Simulation summary

formula & case & method & remark & result \\
\hline
Si dangling bond bonded to two C atoms and one N atom near the interface between nitrided SiO$_{2}$ and 4H-SiC(11-20) & 0.6 Å into the 4H-SiC from interface 2, total charge 0, reaction: Si• + H2 → Si-H + H & r²SCAN+rVV10 & one path at one site in one model; the end was held apart, and is no minimum; the same calculation in HSE06 missed its lab check & final-state energy on the reaction path, measured from the unreacted neutral dangling bond and isolated H$_{2}$ 0.74 eV \\
a Si dangling bond (backed by three Si) near the interface of SiO2 on Si(001) (model 3) & 0.8 Å into the Si from interface 2, total charge 0, reaction: Si• + H2 → Si-H + H & LC-ωPBE & one path at one site in one model; the end is hardly a minimum; the same calculation in HSE06 missed its lab check & final-state energy on the reaction path, measured from the unreacted neutral dangling bond and isolated H$_{2}$ 1.24 eV \\
near-interface Ge dangling bond with three Ge back-bonds at HfO$_{2}$/Ge(001) & 0.7 Å into the Ge from interface 2, the lower (001) face of Ge against HfO2, total charge 0, reaction: Ge• + H2 → Ge-H + H & LC-ωPBE & one path at one site in one model; the released atom ends up bonded, not free; an end point may not be fully relaxed; may include a change elsewhere in the stack; not checked against measurements & final-state energy on the reaction path, measured from the unreacted neutral dangling bond and isolated H$_{2}$ 0.46 eV; ΔE$_{rxn}$ (separated reactants → separated products) 1.19 eV \\
dangling bond on an N atom bonded to two Si and one Ga, near Si$_{3}$N$_{4}$/polar-GaN interfaces & 1.1 Å into the amorphous Si3N4 from interface 1, the Ga face, (0001), of GaN against Si3N4, total charge 0, reaction: N• + H2 → N-H + H & r²SCAN+rVV10 & one path at one site in one model; the released atom ends up bonded, not free; the products have a lower arrangement; not checked against measurements & final-state energy on the reaction path, measured from the unreacted neutral dangling bond and isolated H$_{2}$ 0.81 eV \\
a C dangling bond (backed by three Si) near the interface of Al2O3 on 4H-SiC(0001) & 1.0 Å into the 4H-SiC from interface 2, the C face, (000-1), of 4H-SiC against Al2O3, total charge 0, reaction: among the atoms of C• + H2, a step that breaks C-H and Al-H and forms C-H, Al-H and Al-H & hybrid DFT (HSE06) & one path at one site in one model; the dangling bond's spin starts on another atom; an end point may not be fully relaxed; this method missed its lab check & final-state energy on the reaction path, measured from the unreacted neutral dangling bond and isolated H$_{2}$ 0.76 eV; ΔE$_{rxn}$ (separated reactants → separated products) 0.32 eV \\